Simulation summary

compound, functional, remark, result
free-standing 2H-WSe2 monolayer with Br at the Se site, HSE06, not checked against measurements, E_form of the neutral defect relative to elemental solid Br and solid Se 1.94 eV
Cr substituting for B in free-standing single-layer h-BN, rev-vdW-DF2, depends on the cell's size; not checked against measurements, defect formation energy (DFE) at q = 0 vs. Cr(bcc) and B(α) 4.98 eV
C on S's site beside a vacancy of S in the same plane in free-standing monolayer 2H-WS2, r²SCAN+rVV10, not checked against measurements, formation energy when neutral (from graphite and α-S) 6.95 eV
CH on S's site in free-standing monolayer 2H-MoS2, r²SCAN+rVV10, not checked against measurements, "formation energy when neutral (from graphite, H2 gas and α-S) 2.79 eV"